Calculated properties

Si₂N₂O (Cmc2₁), N antisite on the O site next to a C atom occupying a N lattice site, charge +2, C1 symmetry, atom: the defect's C, with 1 N and 2 Si as neighbours; r²SCAN; highest local vibrational mode (LVM) frequency with only this atom allowed to move: 1129 1/cm; middle principal Einstein frequency of the atom with the rest of the lattice held fixed: 718 1/cm; Einstein wavenumber along the softest principal axis (all other atoms fixed): 504 1/cm
gaseous FeCp, name: (cyclopentadienyl)iron; binary-encounter-Bethe (BEB) theory on G0W0 levels//ωB97X-D3(BJ) (remark: not checked against measurements; a ground state's spin is unsure); 50 eV total electron ionisation (EI) cross-section: 14.8 Å²; 70 eV total electron ionisation (EI) cross-section: 15.6 Å²; 100 eV total electron ionisation (EI) cross-section: 15.2 Å²; 200 eV total electron ionisation (EI) cross-section: 12.4 Å²; 500 eV total electron ionisation (EI) cross-section: 7.58 Å²; 1000 eV total electron ionisation (EI) cross-section: 4.68 Å²
amorphous In-Ga-Zn oxide (In:Ga:Zn = 2:1:3), O atom (bonded to 2 In and 2 Zn; 2.80 Å from the defect) at interstitial H (charge -1; as H on metal; nearest metals In at 1.9 Å, In at 2.0 Å, In at 3.0 Å, Zn at 3.5 Å and Zn at 3.6 Å); LAK on r2SCAN geometries (remark: such values missed their lab check; a learned potential made the glass; usually not the lowest form at this charge; includes a lasting rearrangement of the glass); ¹⁷O C_Q: -2.50 MHz
Nb(110) at a terrace loading of 0.8 F/nm², etch step *NbF4 + *F → NbF5(g) (the Nb is an adatom, and takes F from the terrace), 1.23 nm² surface cell; rev-vdW-DF2//r2SCAN+rVV10 (remark: not checked against measurements; the product is barely a minimum); reaction energy with the adsorbed products as the final state: 0.73 eV; desorption energy of the gaseous reaction product: 2.65 eV
bilayer of GaSe-type GaInTe2 (Te-Ga-In-Te from the bottom) sliding from AbbA BaaB to AbbA CbbC stacking, stacking notation starts at the bottom, capitals mark anions; r2SCAN+rVV10; in-plane lattice parameter a constrained to the monolayer value: 4.176 Å
the reaction Rh(CH2CHCH2)(CO)2* → Rh(CO)2* + CH2CHCH2* on Si-terminated MnP-type RhSi(011) (axes b < a < c) precovered with 7.6 I per nm², 1.58 nm² cell; r2SCAN+rVV10//rev-vdW-DF2 (remark: the same calculation in rev-vdW-DF2 missed its lab check on clean surfaces' barriers; the surface itself rearranges; the layer rearranges into a higher form than its reference, and a lower one may exist; only an estimate, as no saddle converged); transition-state energy relative to the gas-phase reactant: 2.03 eV
amorphous Ga-Zn-O with Ga:Zn = 5:1, Ga atom (bonded to 4 O; 3.88 Å from the defect) at an O vacancy (charge 0; the missing O was bonded to 3 Ga; nearest metals Ga at 1.6 Å, Ga at 1.6 Å, Ga at 2.9 Å, Zn at 3.7 Å and Ga at 3.7 Å); r²SCAN (remark: such values missed their lab check; a learned potential made the glass); C_Q(⁷¹Ga): 11.3 MHz; η (EFG): 0.64
amorphous Al₂O₃ film on amorphous InGa₃Zn₂O₈, O atom (bonded to 2 Al at 1.76 to 1.86 Å and 1 Ga at 1.83 Å; 3.3 Å from the defect's centre; 0.1 Å into the amorphous Al2O3 from the interface) at an O vacancy with added NH (charge 0; 0.6 Å into the amorphous Al2O3 from the interface) in a stack; HSE06 ΔSCF (remark: atoms' shifts narrowly missed their lab check; one small model of the interface; includes a wider rearrangement of the stack); O 1s BE shift (reference: mean peak position inside the amorphous Al₂O₃, defect absent): 0.25 eV